First-principles data

We ran PBE+D3(BJ) on ordered Si0.5Ge0.5F4 in C2/m, monoclinic and found that its formation enthalpy is -2.60 eV/atom.
We ran DFT-r2SCAN on PbS2Zn in I4/mcm, tetragonal and found that its formation enthalpy is -0.66 eV/atom.
We ran DFT (LDA) on AlB2N4Sc in Pm, monoclinic (remark: doubtful: it includes the strain energy of another functional's geometry) and found that its formation enthalpy is -1.28 eV/atom.
When Ba2O6TiZr in P4/mmm, tetragonal (started as P4/mmm) is calculated with DFT-PBEsol (remark: doubtful: it includes the strain energy of another functional's geometry), the formation enthalpy is -3.29 eV/atom.
We ran DFT (LDA) on NbS4W in P-6m2, hexagonal (remark: doubtful: it includes the strain energy of another functional's geometry) and found that its formation enthalpy is -1.13 eV/atom.
We ran MS2 on GeO4Ti in Cmmm, orthorhombic (remark: doubtful: it includes the strain energy of another functional's geometry) and found that its formation enthalpy is -2.54 eV/atom.
We ran optB88-vdW on CdS2Sn in P-6m2, hexagonal and found that its formation enthalpy is -0.46 eV/atom.
When As4Ca3SrZn2 in Amm2, orthorhombic is calculated with PET-MAD-S 1.6 (machine-learned potential), the formation enthalpy is -1.02 eV/atom.
We ran DFT-PBE on Cl3N3Ni2Sc2 in P-6m2, hexagonal and found that its formation enthalpy is -0.56 eV/atom.
We ran DFT (LDA) on AlC4SiV6 in P-6m2, hexagonal (remark: doubtful: it includes the strain energy of another functional's geometry) and found that its formation enthalpy is -0.59 eV/atom.
We ran WC on BrI2Na3 in P-3m1, trigonal and found that its formation enthalpy is -1.59 eV/atom.
When Co2NiRh in Pmm2, orthorhombic is calculated with revPBE (remark: doubtful: it includes the strain energy of another functional's geometry), the formation enthalpy is 0.02 eV/atom.
When GeIrPd in P6_3/mmc, hexagonal is calculated with PET-MAD-S 1.6 (machine-learned potential), the formation enthalpy is -0.07 eV/atom.
When PdNi5 in R32 (spins ferromagnetic) is calculated with DFT-PBEsol (remark: doubtful: it includes the strain energy of another functional's geometry), the formation enthalpy is 0.08 eV/atom.
We ran r²SCAN+rVV10 on ScB2N3 in Amm2 (remark: doubtful: it includes the strain energy of another functional's geometry) and found that its formation enthalpy is -0.97 eV/atom.
When B2NSb in P-6m2, hexagonal is calculated with DFT (LDA), the formation enthalpy is 1.57 eV/atom.